First-principles data

We ran DFT (r2SCAN) on Ca2 P2 Zn1 (space group P21/c) and found that its K0 is 60 GPa.

We ran r2SCAN+U on Mn1 O4 Pt1 (space group P21/c) and found that its dE_g/dP is 14.0 meV/GPa, its theoretical band-gap deformation potential dE_g/d ln V is -3.21 eV, its theoretical dE_g^dir/d ln V is -4.21 eV, its logarithmic volume derivative of the magnetic moment is 0.59 and its bulk modulus (K) is 229 GPa.

When Cs2 O12 Pu1 U3 (space group R-3m) is calculated with r2SCAN+U, the Pu magnetic moment is 3.54 Bohr magnetons.

We ran DFT (r2SCAN) on Cu1 Pd1 Ta1 Ti1 (space group P4mm) and found that its 3d-projected local density of states at the Fermi level per eV per titanium atom is 0.53, its 5d-projected local density of states at the Fermi level per eV per tantalum atom is 0.71, its 4d-projected local density of states at the Fermi level per eV per palladium atom is 0.15 and its 3d-projected local density of states at the Fermi level per eV per copper atom is 0.085.